Simulation summary

| crystal | functional | remark | result |
|---|---|---|---|
| amorphous Si0.4N0.19O0.05H0.36 (ρ = 2.348 g/cm³) | r²SCAN with HSE06's shift | a learned potential made the glass; this method failed a lab check: refractive index | n (λ = 633 nm) 2.555 |
| a-(HfO2)0.707(Al2O3)0.22(TiO2)0.073 | r2SCAN | a learned potential made the glass | static dielectric constant 15.2 |
| amorphous Si52Sr39Zn9 oxide | r²SCAN with HSE06's shift | a learned potential made the glass | calculated Tauc optical gap 5.56 eV; n (λ = 633 nm) 1.645 |
| amorphous B49Si28Zr23 oxynitride with 7% N | r²SCAN+rVV10 | a learned potential made the glass | density (d) 2.827 g/cm3; Young's modulus of elasticity 52.7 GPa; average cation coordination number 3.92; mean bond length 1.690 angstrom; E_form -2.75 eV/atom |
| amorphous silicon-hydrogen (75 at.% Si and 25 at.% H, ρ = 1.947 g/cm³) | r²SCAN+rVV10 | a learned potential made the glass | Young's modulus of elasticity 70.4 GPa; average coordination number Z 3.99; mean bond length 2.355 angstrom; E_form 0.204 eV/atom; pressure (p) 0.026 GPa |
| amorphous In0.17Sb0.36Te0.47 | r²SCAN+rVV10 | a learned potential made the glass | density (d) 5.975 g/cm3; Young's modulus of elasticity 26.5 GPa; average coordination number Z 3.04; mean bond length 2.900 angstrom; E_form -0.0903 eV/atom |
| amorphous As39Sb28Se33 | r²SCAN with HSE06's shift | a learned potential made the glass | n (λ = 1550 nm) 3.842 |
| amorphous Si0.66B0.19Ge0.15O1.905 | r2SCAN | a learned potential made the glass | static dielectric constant 3.74 |
| amorphous Zn0.69In0.17W0.14O1.365 | r²SCAN with HSE06's shift | a learned potential made the glass | n (λ = 633 nm) 2.087 |
| amorphous Ge0.5Sb0.13Se0.16S0.21 | r2SCAN | a learned potential made the glass | static dielectric constant 19.6 |
| amorphous AlZrHfYOxNy (Al:Zr:Hf:Y = 59:26:10:5, O:N = 78:22) | r²SCAN with HSE06's shift | a learned potential made the glass | calculated Tauc optical gap 4.13 eV; n (λ = 633 nm) 2.044 |
| amorphous Si56La29Al15 oxide | r²SCAN+rVV10 | a learned potential made the glass | density (d) 3.807 g/cm3; Young's modulus of elasticity 78.2 GPa; average cation coordination number 4.94; mean bond length 2.019 angstrom; E_form -3.27 eV/atom |
| amorphous As0.35Sb0.31Se0.34 | r²SCAN with HSE06's shift | a learned potential made the glass | n (λ = 1550 nm) 4.017 |
| amorphous Zr0.41Hf0.39Nb0.2O2.1 | r²SCAN with HSE06's shift | a learned potential made the glass | calculated Tauc optical gap 4.38 eV; n (λ = 633 nm) 2.190 |
| amorphous Ba0.37Ti0.31Hf0.19Si0.13O1.63 | r²SCAN with HSE06's shift | a learned potential made the glass | calculated Tauc optical gap 4.69 eV; n (λ = 633 nm) 1.907 |
| amorphous In0.65Sn0.27Mg0.08O1.595 | r²SCAN+rVV10 | a learned potential made the glass | density (d) 6.473 g/cm3; Young's modulus of elasticity 106 GPa; average cation coordination number 5.55; mean bond length 2.119 angstrom; E_form -1.84 eV/atom |
| amorphous Al0.36Si0.29Ge0.25Li0.1O1.67 | r²SCAN with HSE06's shift | a learned potential made the glass | calculated Tauc optical gap 5.33 eV; n (λ = 633 nm) 1.581 |
| amorphous Ge0.2Te0.67Se0.13 | r²SCAN+rVV10 | a learned potential made the glass | density (d) 5.280 g/cm3; Young's modulus of elasticity 20.1 GPa; average coordination number Z 2.51; mean bond length 2.658 angstrom; E_form 0.0330 eV/atom |
| amorphous Zr47La30Y15Ba8 oxide | r²SCAN with HSE06's shift | a learned potential made the glass | calculated Tauc optical gap 5.23 eV; n (λ = 633 nm) 2.069 |
| amorphous Si65Al28La7 oxide | a learned potential | - | mass per unit volume 2.630 g/cm3; number density 69.16 atoms/nm³; average cation coordination number 4.239 |
| amorphous Al40La34Hf26 oxide | r²SCAN with HSE06's shift | a learned potential made the glass | calculated Tauc optical gap 5.73 eV; n (λ = 633 nm) 1.929 |
| amorphous In60Zn32Sn8 oxide | r2SCAN | a learned potential made the glass | static dielectric constant 14.6 |
| amorphous Al0.5Si0.3Li0.2O1.45 | r2SCAN | a learned potential made the glass | static dielectric constant 6.75 |
| amorphous Hf0.57Ba0.43O1.57 | r²SCAN+rVV10 | a learned potential made the glass | density (d) 7.235 g/cm3; Young's modulus of elasticity 74.1 GPa; average cation coordination number 6.25; mean bond length 2.396 angstrom; E_form -3.53 eV/atom |
| amorphous LaLuOxNy (La:Lu = 50:50, O:N = 87:13) | r²SCAN+rVV10 | a learned potential made the glass | density (d) 7.587 g/cm3; Young's modulus of elasticity 86.0 GPa; average cation coordination number 5.77; mean bond length 2.346 angstrom; E_form -3.36 eV/atom |
| a-(SnO2)0.579(GeO2)0.328(In2O3)0.093 | r2SCAN | a learned potential made the glass | static dielectric constant 13.0 |
| amorphous Al61Sr17La14Nb8 oxide | r2SCAN | a learned potential made the glass | static dielectric constant 10.7 |
| amorphous In0.57Ga0.33Al0.1O1.5 | r²SCAN+rVV10 | a learned potential made the glass | density (d) 6.049 g/cm3; Young's modulus of elasticity 110 GPa; average cation coordination number 5.11; mean bond length 2.045 angstrom; E_form -1.99 eV/atom |
| amorphous Hf0.8Y0.13Al0.07O1.9 | r²SCAN+rVV10 | a learned potential made the glass | density (d) 8.571 g/cm3; Young's modulus of elasticity 142 GPa; average cation coordination number 6.24; mean bond length 2.112 angstrom; E_form -3.72 eV/atom |
| amorphous Si0.54Ba0.23Al0.12Mg0.11O1.6 | r²SCAN with HSE06's shift | a learned potential made the glass | calculated Tauc optical gap 6.39 eV; n (λ = 633 nm) 1.594 |
| amorphous Hf63Zr16Sc14Y7 oxynitride with 13% N | r2SCAN | a learned potential made the glass | static dielectric constant 20.6 |
| amorphous Sn0.53In0.4Zn0.07O1.73 | r²SCAN with HSE06's shift | a learned potential made the glass | n (λ = 633 nm) 2.102 |